Simulation summary

According to HSE06 ΔSCF on r2SCAN+rVV10 geometries, a C atom (bonded to 3 H and N; one of 6 alike) of intact adsorbed Ga(NMe2)3 on (101) surface of α-cristobalite SiO<sub>2</sub> with a single-silanol density of 4.9 nm⁻² (0.61 nm⁻² coverage) (remark: not checked against measurements; at best metastable, as a reacted form is lower) has a core-level C 1s binding-energy shift (relative to C bonded to 3 H and N in gaseous Ga(NMe2)3) of 0.22 eV.

According to RPBE ΔSCF on r2SCAN+rVV10 geometries, a C atom (in CH2O; bonded to 2 H and O, and to Ru of the surface) of the adsorbed product of the step OMe* → H2C=O* + H* (earlier: OMe is adsorbed alone) on clean (0001) surface of ruthenium (0.99 nm⁻² coverage) (remark: not checked against measurements; the product may have lower forms) has a core-level C 1s binding-energy shift (relative to C bonded to 3 H and O in gaseous MeOH, after adding the adsorbate-free surface's work function) of -3.23 eV.

At the PBEsol ΔSCF on r2SCAN+rVV10 geometries level, a C atom (in C4H12NSi; bonded to N and 3 C) of reacted SiH2(NHtBu)2 (split into C4H12NSi (on Hf and O) and C4H10N (on Hf)) on bare monoclinic HfO2(-111) (coverage 0.76 per nm²) (remark: not checked against measurements; other products may be lower) shows a core-level C 1s binding-energy shift (relative to C bonded to N and 3 C in gaseous SiH2(NHtBu)2) of 0.48 eV.

According to r2SCAN ΔSCF, N-site C (C<sub>N</sub>) in β-silicon nitride (charge -1, on the N site with 3 Si at 1.73 to 1.74 Å, atom: C with 3 Si at 1.73 to 1.74 Å, part of the defect) (remark: such values missed their lab check) has a C 1s binding energy minus that of carbon substituting for silicon in charge state 0 of -9.00 eV, an initial-state term of ΔE<sub>B</sub>(C 1s) (reference: C on the Si site, defect charge 0) of -8.77 eV and a core-hole screening contribution to the C 1s binding-energy shift with respect to substitutional C_Si with charge 0 of -0.23 eV.

According to r2SCAN ΔSCF on r2SCAN+rVV10 geometries, a C atom (bonded to H, O and 2 C) of intact adsorbed iPrOH on clean (110) surface of molybdenum (0.89 nm⁻² coverage) (remark: not checked against measurements) has a core-level C 1s binding-energy shift (relative to C bonded to H, O and 2 C in gaseous iPrOH, after adding the adsorbate-free surface's work function) of -0.79 eV, an initial-state part of the C 1s shift (relative to C bonded to H, O and 2 C in gaseous iPrOH, after adding the adsorbate-free surface's work function) of 1.90 eV and a final-state (screening) part of the C 1s shift (relative to C bonded to H, O and 2 C in gaseous iPrOH, after adding the adsorbate-free surface's work function) of -2.69 eV.

According to PBEsol ΔSCF on r2SCAN+rVV10 geometries, a C atom (in C3H5O2; bonded to 3 H and C) of reacted EtCOOH (split into C3H5O2 (on Al) and H (on O)) on bare, unpassivated (0001) surface of the α polymorph of Al<sub>2</sub>O<sub>3</sub> (0.73 nm⁻² coverage) (remark: not checked against measurements; other products may be lower) has a core-level C 1s binding-energy shift (relative to C bonded to 3 H and C in gaseous EtCOOH) of -0.62 eV.

According to PBEsol ΔSCF on r2SCAN+rVV10 geometries, a C atom (in C6H19AlN3; bonded to 3 H and N; C-N 1.48 Å; one of 2 alike) of reacted Al(NMe2)3 (turned into C6H19AlN3 (with H from the slab, on Si)) on H-terminated Si(100)-(2×1) (one H per dimer atom) (0.85 nm⁻² coverage) (remark: not checked against measurements; other products may be lower) has a C 1s ΔBE vs. C bonded to 3 H and N in the gas-phase TDMAA monomer of -0.20 eV.